{"formula": "Sc3O2F5", "sg": "Pnma, No. 62", "xc": "HSE06", "calculated smallest direct band-gap energy E_g,dir [eV]": 6.86, "calculated band-gap energy (incl. SOC) [eV]": 6.80}
{"formula": "pyrochlore Y2Ge2O7", "sg": "Fd-3m, No. 227", "xc": "HSE06", "calculated smallest direct band-gap energy E_g,dir [eV]": 5.31, "calculated band-gap energy (incl. SOC) [eV]": 5.19}
{"formula": "BaZn(CO3)2", "sg": "R-3", "xc": "HSE06", "calculated smallest direct band-gap energy E_g,dir [eV]": 5.86, "calculated band-gap energy (incl. SOC) [eV]": 5.86}
{"formula": "Sr2Nb2O7", "sg": "C2/m, No. 12", "xc": "HSE06", "calculated smallest direct band-gap energy E_g,dir [eV]": 5.78, "calculated band-gap energy (incl. SOC) [eV]": 5.59, "experiment": "Sr2Nb2O7 ((110) layered perovskite, Cmc21): band gap = 4.1 eV"}
{"formula": "Cu2HgI3Br", "sg": "Cm", "xc": "r2SCAN+rVV10", "calculated smallest direct band-gap energy E_g,dir [eV]": 0.75, "calculated band-gap energy (incl. SOC) [eV]": 0.65}
{"formula": "Y(SH)2Cl", "sg": "P2_1/m, No. 11", "xc": "HSE06", "calculated smallest direct band-gap energy E_g,dir [eV]": 3.26, "calculated band-gap energy (incl. SOC) [eV]": 3.26}
{"formula": "CuScZrSe4", "sg": "Imma", "xc": "HSE06", "calculated smallest direct band-gap energy E_g,dir [eV]": 0.42, "calculated band-gap energy (incl. SOC) [eV]": 0.31, "calculated E_g^dir (with SOC) [eV]": 0.31}
{"formula": "Rb2BaCdAs2", "sg": "Pmc21", "xc": "HSE06", "calculated smallest direct band-gap energy E_g,dir [eV]": 0.81, "calculated band-gap energy (incl. SOC) [eV]": 0.74}
{"formula": "Na2PbMgF6", "sg": "R3, No. 146", "xc": "HSE06", "calculated smallest direct band-gap energy E_g,dir [eV]": 6.18, "calculated band-gap energy (incl. SOC) [eV]": 5.75, "calculated E_g^dir (with SOC) [eV]": 5.78}
{"formula": "LiCrBO3", "sg": "P-1, No. 2", "xc": "HSE06", "calculated smallest direct band-gap energy E_g,dir [eV]": 3.72}
{"formula": "CaNi2O3(O2)", "sg": "Pmmn", "xc": "HSE06", "calculated smallest direct band-gap energy E_g,dir [eV]": 1.86}
{"formula": "BaSb2F12", "sg": "P-1, No. 2", "xc": "HSE06", "calculated smallest direct band-gap energy E_g,dir [eV]": 7.38, "calculated band-gap energy (incl. SOC) [eV]": 7.39, "calculated E_g^dir (with SOC) [eV]": 7.39}
{"formula": "KNa3Np2S6", "sg": "C2/m", "xc": "HSE06", "calculated smallest direct band-gap energy E_g,dir [eV]": 2.23}
{"formula": "CS2", "sg": "Cmce, No. 64", "xc": "HSE06", "calculated smallest direct band-gap energy E_g,dir [eV]": 3.85, "calculated band-gap energy (incl. SOC) [eV]": 3.85}
{"formula": "La4Al2O9", "sg": "P2_1/c, No. 14", "xc": "HSE06", "calculated smallest direct band-gap energy E_g,dir [eV]": 5.73, "calculated band-gap energy (incl. SOC) [eV]": 5.71}
{"formula": "lishizhenite (ZnFe2(SO4)4·14H2O)", "xc": "HSE06", "calculated smallest direct band-gap energy E_g,dir [eV]": 3.76}